Computed values

r2SCAN predicts that CdPtSm<sub>4</sub> (space group F-43m) (remark: 4f moments left out) has a magnetization M of 0.00 μB/atom.
HSE06 gives BaHo2NiO5 (space group Immm) (remark: 4f moments left out) a magnetization M of 0.00 μB/atom.
r²SCAN+U predicts that MoTiAc<sub>2</sub>O<sub>6</sub> (space group P2<sub>1</sub>/c) has a magnetization M of 0.20 μB/atom.
r²SCAN+rVV10 predicts that AuPS<sub>4</sub> (space group P-1) has a magnetization M of 0.00 μB/atom.
r2SCAN predicts that CaMgIrH5 (space group P4/nmm) has a magnetization M of 0.00 μB/atom.
r2SCAN gives RbLu2Cl6 (space group Fm-3m) a magnetization M of 0.00 μB/atom.
r²SCANh predicts that RhNaGeO<sub>4</sub> (space group P-6) has a magnetization M of 0.00 μB/atom.
r²SCAN+U predicts that InNiF<sub>4</sub> (space group Amm2) has a magnetization M of 0.00 μB/atom.
PBE predicts that Nb<sub>5</sub>Te<sub>4</sub> (space group I4/m) has a magnetization M of 0.00 μB/atom.
PBE predicts that Sr3Al2Si2 (space group Immm) has a magnetization M of 0.00 μB/atom.
r2SCAN gives NaKO (space group P-62m) a magnetization M of 0.00 μB/atom.
r2SCAN predicts that Li4Zr2Br9Cl3 (space group P1) has a magnetization M of 0.00 μB/atom.
r2SCAN predicts that Sn<sub>2</sub>Cu<sub>2</sub>La (space group P4/nmm) has a magnetization M of 0.00 μB/atom.
r2SCAN gives Co<sub>4</sub>MgPr (space group F-43m) (remark: 4f moments left out) a magnetization M of 0.93 μB/atom.
r²SCAN+rVV10 gives Au<sub>3</sub>TlSe<sub>2</sub> (space group R-3m) a magnetization M of 0.00 μB/atom.
r2SCAN gives CrRh<sub>2</sub>Sb (space group I4/mmm) a magnetization M of 0.00 μB/atom.
r2SCAN predicts that delta-YH2 (space group Fm-3m) has a magnetization M of 0.00 μB/atom.
r2SCAN gives HfLiSe<sub>2</sub> (space group R-3m) a magnetization M of 0.00 μB/atom.
r²SCAN+U predicts that CoCu<sub>2</sub>LiO<sub>4</sub> (space group P2/m) has a magnetization M of 0.21 μB/atom.
r2SCAN gives PbSeO<sub>3</sub> (lead selenite) (space group P2<sub>1</sub>/m) a magnetization M of 0.00 μB/atom.
r2SCAN predicts that Fe<sub>4</sub>NaO<sub>2</sub>N<sub>3</sub> (space group Cmc2<sub>1</sub>) has a magnetization M of 0.00 μB/atom.
r2SCAN predicts that Cd<sub>3</sub>LiKO<sub>4</sub> (space group Cm) has a magnetization M of 0.00 μB/atom.
r2SCAN gives La(CN2)Cl (space group P21/m) a magnetization M of 0.00 μB/atom.
HSE06+D3 gives WO<sub>2</sub>F<sub>2</sub> (tungsten difluoride dioxide) (space group Pmc2<sub>1</sub>) a magnetization M of 0.00 μB/atom.
r2SCAN gives Ni4BP (space group P21/m) a magnetization M of 0.00 μB/atom.
r²SCAN+D3 predicts that Al<sub>2</sub>LuSbTe<sub>6</sub> (space group Pm) has a magnetization M of 0.00 μB/atom.
rev-vdW-DF2 gives AlAcI (space group P-3m1) a magnetization M of 0.00 μB/atom.
r2SCAN gives CsLuMo2O8 (space group P-3m1) a magnetization M of 0.00 μB/atom.
PBE predicts that Mn<sub>2</sub>SeS (space group R-3m) has a magnetization M of 0.00 μB/atom.
r2SCAN gives Mn4Ni3Be3Si2 (space group P-6m2) a magnetization M of 0.00 μB/atom.
r²SCAN+rVV10 predicts that Al<sub>3</sub>Cl (space group P3m1) has a magnetization M of 0.00 μB/atom.
r2SCAN gives FeAsSe (space group P2<sub>1</sub>/c) a magnetization M of 0.00 μB/atom.